Relaxed structures from a DFT study of these cases:
- cleavage on the (10-10) plane of IrAl3 (P63/mmc); Na3As-type structure
- the (10-10) surface of IrAl3 (P63/mmc); Na3As-type structure, a cut that shares one atomic plane's atoms between the two sides, with Al outermost on both sides

They can include metastable forms, forms that only their symmetry keeps from distorting, and reference structures, such as a clean host or a free molecule. Many lattices were held, and may come from another functional. Learned potentials proposed many of the starting structures, and made any amorphous part.

A slab (30 Al and 10 Ir atoms), relaxed in r2SCAN with the first 8 atoms held:
40
Lattice="4.2673 0 0 0 7.7372 0 0 0 29.7" pbc="T T F"
Al 2.134 0.618 13.641
Al 2.134 3.251 13.641
Ir 2.134 5.803 13.641
Ir 0 1.934 14.873
Al 0 4.486 14.873
Al 0 7.119 14.873
Al 2.134 1.934 16.105
Al 2.134 5.803 16.105
Al 2.134 0.639 6.36
Al 2.134 3.229 6.36
Ir 2.134 5.803 6.472
Al 0 4.517 7.198
Al 0 7.088 7.198
Ir 0 1.934 7.546
Al 2.134 1.934 8.751
Al 2.134 5.803 8.77
Al 0 0.59 9.835
Al 0 3.279 9.835
Ir 0 5.803 10.031
Ir 2.134 1.934 11.213
Al 2.134 4.481 11.168
Al 2.134 7.124 11.168
Al 0 1.934 12.374
Al 0 5.803 12.427
Al 0 0.618 17.344
Al 0 3.251 17.344
Ir 0 5.803 17.317
Ir 2.134 1.934 18.54
Al 2.134 4.489 18.587
Al 2.134 7.117 18.587
Al 0 1.934 19.795
Al 0 5.803 19.811
Ir 2.134 5.803 20.947
Al 2.134 0.613 21.065
Al 2.134 3.256 21.065
Ir 0 1.934 22.193
Al 0 4.481 22.342
Al 0 7.125 22.342
Al 2.134 1.934 23.485
Al 2.134 5.803 23.669

A slab (30 Al and 10 Ir atoms), relaxed in r2SCAN with the first 8 atoms held:
40
Lattice="4.2673 0 0 0 7.7372 0 0 0 32.2" pbc="T T F"
Al 2.134 1.934 14.873
Al 2.134 5.803 14.873
Al 0 0.618 16.105
Al 0 3.251 16.105
Ir 0 5.803 16.105
Ir 2.134 1.934 17.337
Al 2.134 4.486 17.337
Al 2.134 7.119 17.337
Al 0 7.437 6.706
Al 2.134 1.198 7.436
Al 2.134 4.968 8.019
Ir 0 5.891 8.61
Al 0 0.643 9.11
Al 0 3.426 9.119
Ir 2.134 1.801 9.91
Al 2.134 6.873 10.018
Al 0 5.461 11.082
Al 0 2.1 11.318
Al 2.134 3.568 11.801
Al 2.134 0.721 12.398
Ir 2.134 5.907 12.465
Al 0 7.082 13.533
Al 0 4.412 13.576
Ir 0 1.871 13.753
Al 0 1.94 18.544
Al 0 5.826 18.587
Al 2.134 0.604 19.815
Ir 2.134 5.799 19.755
Al 2.134 3.232 19.868
Ir 0 1.935 20.936
Al 0 4.486 21.038
Al 0 7.177 21.202
Al 2.134 1.667 22.339
Al 2.134 5.915 22.258
Ir 0 5.598 23.321
Al 0 3.054 23.386
Al 0 0.213 24.205
Al 2.134 4.511 24.47
Ir 2.134 2.063 24.727
Al 0 2.242 25.939

A slab (30 Al and 10 Ir atoms), relaxed in r2SCAN with the first 8 atoms held:
40
Lattice="4.2673 0 0 0 7.7372 0 0 0 29.7" pbc="T T F"
Al 2.134 0.618 13.641
Al 2.134 3.251 13.641
Ir 2.134 5.803 13.641
Ir 0 1.934 14.873
Al 0 4.486 14.873
Al 0 7.119 14.873
Al 2.134 1.934 16.105
Al 2.134 5.803 16.105
Al 2.134 0.638 6.365
Al 2.134 3.23 6.363
Ir 2.134 5.803 6.47
Al 0 4.519 7.2
Al 0 7.086 7.199
Ir 0 1.934 7.537
Al 2.134 1.935 8.748
Al 2.134 5.804 8.771
Al 0 0.59 9.835
Al 0 3.279 9.836
Ir 0 5.803 10.028
Ir 2.134 1.935 11.206
Al 2.134 4.482 11.168
Al 2.134 7.125 11.169
Al 0 1.934 12.381
Al 0 5.802 12.426
Ir 0 5.772 17.287
Al 0 0.58 17.36
Al 0 3.218 17.393
Ir 2.134 1.928 18.492
Al 2.134 4.5 18.561
Al 2.134 7.178 18.798
Al 0 5.826 19.8
Al 0 1.677 19.879
Al 2.134 3.064 20.87
Ir 2.134 5.652 20.907
Al 2.134 0.401 21.826
Al 0 4.535 22.186
Ir 0 1.989 22.279
Al 2.134 2.973 23.496
Al 0 7.514 23.502
Al 2.134 5.787 23.55

A slab (30 Al and 10 Ir atoms), relaxed in r2SCAN with the first 8 atoms held:
40
Lattice="4.2673 0 0 0 7.7372 0 0 0 29.7" pbc="T T F"
Al 2.134 0.618 13.641
Al 2.134 3.251 13.641
Ir 2.134 5.803 13.641
Ir 0 1.934 14.873
Al 0 4.486 14.873
Al 0 7.119 14.873
Al 2.134 1.934 16.105
Al 2.134 5.803 16.105
Al 4.264 6.102 5.028
Ir 2.13 5.928 6.245
Al 2.133 0.642 6.502
Al 0.013 4.074 6.756
Al 4.266 6.925 7.581
Ir 0.001 1.732 7.657
Al 2.133 5.534 8.633
Al 2.134 2.041 8.723
Al 0 3.305 9.771
Al 0 0.613 9.934
Ir 4.267 5.801 10.043
Al 2.134 7.101 11.102
Ir 2.134 1.927 11.232
Al 2.134 4.47 11.154
Al 0 1.956 12.389
Al 0 5.809 12.432
Ir 0 5.77 17.285
Al 0 0.578 17.361
Al 0 3.218 17.391
Ir 2.134 1.929 18.491
Al 2.134 4.501 18.559
Al 2.134 7.175 18.792
Al 0 5.827 19.797
Al 0 1.679 19.873
Al 2.134 3.068 20.868
Ir 2.134 5.655 20.903
Al 2.133 0.402 21.81
Al 0 4.536 22.184
Ir 0 1.988 22.27
Al 2.134 2.975 23.495
Al 2.134 5.785 23.547
Al 0 7.515 23.498

A slab (30 Al and 10 Ir atoms), relaxed in r2SCAN with the first 10 atoms held:
40
Lattice="4.2673 0 0 0 7.7372 0 0 0 31" pbc="T T F"
Al 2.133 1.934 13.641
Al 2.133 5.803 13.641
Al 4.267 0.618 14.873
Al 4.267 3.251 14.873
Ir 4.267 5.803 14.873
Ir 2.133 1.934 16.105
Al 2.133 4.486 16.105
Al 2.133 7.12 16.105
Al 4.267 1.934 17.337
Al 4.267 5.803 17.337
Al 2.129 5.799 6.309
Al 4.263 0.633 7.545
Al 4.264 3.231 7.545
Ir 4.262 5.8 7.513
Al 2.13 4.472 8.682
Al 2.13 7.129 8.68
Ir 2.131 1.932 8.778
Al 4.264 5.802 9.933
Al 4.265 1.932 9.965
Al 2.131 0.617 11.153
Al 2.132 3.249 11.153
Ir 2.13 5.802 11.191
Ir 4.267 1.934 12.427
Al 4.266 4.488 12.405
Al 4.266 7.117 12.405
Al 2.134 0.621 18.573
Al 2.134 3.25 18.573
Ir 2.133 5.804 18.551
Ir 0.002 1.935 19.787
Al 0.001 4.488 19.825
Al 0.001 7.121 19.825
Al 2.136 1.936 21.045
Al 2.135 5.805 21.013
Ir 0.001 5.805 22.2
Al 0.002 0.609 22.297
Al 0.002 3.265 22.296
Al 2.136 4.507 23.433
Al 2.136 7.105 23.433
Ir 2.137 1.938 23.465
Al 0.003 1.938 24.669
